[r2SCAN] V3Ge contact on Si(110): interface energy E_int = 0.202 J m-2